We ran GGA-PBEsol on the band of the symmetric Si-Cl stretch of Cl bonded to Si (mixed with the Si-Si stretch of SiH bonded to two Cl and Si; one mode per cell) at the reacting site after the step SiH2Cl2(g) → SiHCl2* + H* (at two neighbouring top atoms (bare Si and bare Si)) on H/Si(111) (H-capped everywhere but the reacting site) (supercell cross-section 1.2 nm²) (remark: not checked against measurements; the product may have lower forms; rough, from few k-points) and found that its infrared band strength per cell, summed over the two in-plane axes is 21 km/mol.
We ran GGA-PBEsol on the band of the Si-O stretch of OH bonded to Si (mixed with the motion of the slab's own bonds; 4 modes per cell) at the reacting site before the step O-H* + Hf(NEtMe)4 → O-Hf(NEtMe)3* + HNEtMe on amorphous SiO2 with 4.1 OH/nm² (supercell cross-section 1.5 nm²) (remark: not checked against measurements; one small patch, and a learned potential made the glass; rough, from few k-points) and found that its infrared band strength per cell, summed over the two in-plane axes is 580 km/mol.
When the band of the C-H stretch of CH3 bonded to N (the 2nd highest in wavenumber of 3 such; 3 modes per cell) at the reacting site after the step N-H* + SiMe2(NMe2)2 → N-SiMe(NMe2)2* + CH4 on β-Si3N4(0001) with 6.0 NH2 and 6.0 NH per nm² (1.5 nm² cell) is calculated with r²SCAN+rVV10 (remark: not checked against measurements; the product may have lower forms), the infrared intensity per cell for polarization perpendicular to the surface is 20 km/mol.